DFT results

* Sr4SbTe2Cl (space group I4/mmm), (100) surface, 9.8 Å film: PBEsol+D3(BJ) (remark: doubtful: it includes the strain energy of another functional's geometry) γ_surf 0.61 J/m²
* monoclinic HfS3 (space group P21/m), Al atom occupying a Hf lattice site (AlHf), 1-in-8 replacement: DFT (LDA) total magnetic moment per cell 0.961 μ_B, highest spin moment of any atom 0.115 μ_B
* Y2CoAg (space group P4/mmm): DFT-r2SCAN theoretical band-gap energy 0.00 eV
* LaIrPdGa2 (space group P4/nmm): MS0 (remark: doubtful: it includes the strain energy of another functional's geometry) ΔE_f -0.83 eV/atom
* hexagonal Ti3Cu4Si2 (space group P-62m): PET-MAD-S 1.6 (machine-learned potential) single-crystal elastic constant C44 90.76 GPa, Poisson's ratio (Hill) 0.284, aggregate compressional wave velocity V_P 6.279 km s⁻¹, transverse elastic wave velocity in the polycrystal 3.450 km s⁻¹, Debye characteristic temperature from elastic data 481.1 K
* Ni3Ga7 (space group Im-3m), neutral Ga vacancy (7-fold site), 40-atom cell, Ga-rich: DFT-PBEsol E_form 2.04 eV
* CaTaN2 (space group R-3m): rev-vdW-DF2 DOS near E_F (about ±0.2 eV) 0.334 states/eV per atom, mean carrier speed at the Fermi energy 5.744 10⁵ m/s
* cubic MgYScAl (space group F-43m), neutral Y-on-Al antisite defect (YAl), 32 atoms/cell: DFT-PBEsol DOS near E_F (about ±0.4 eV) 0.829 states/eV per atom
* tetragonal ScFe4As2 (space group P42/mnm): PET-OMat-S (machine-learned potential) single-crystal elastic constant C44 87.46 GPa, Poisson's ratio (Hill) 0.241, aggregate compressional wave velocity V_P 5.202 km s⁻¹, transverse elastic wave velocity in the polycrystal 3.040 km s⁻¹, Debye characteristic temperature from elastic data 423.5 K
* hexagonal Mg2FeGa3 (space group P63/mmc), neutral H interstitial (H(i)), 36 atoms per supercell, pure elements as reference: SevenNet-l3i5 (machine-learned potential) E_form 0.10 eV
* chalcopyrite CuBSe2 (space group I-42d), In substituting for Cu, 1 in 10: DFT-r2SCAN substitution energy 2.70 eV
* Fe2P-type Pt2Ge: DFT-r2SCAN DOS near E_F (about ±0.4 eV) 0.221 states/eV per atom, polycrystalline shear modulus in the Voigt-Reuss-Hill approximation 36.61 GPa, VRH Young's modulus 103.2 GPa, single-crystal elastic constant C11 228.7 GPa, single-crystal elastic constant C12 185.5 GPa, single-crystal elastic constant C13 173.6 GPa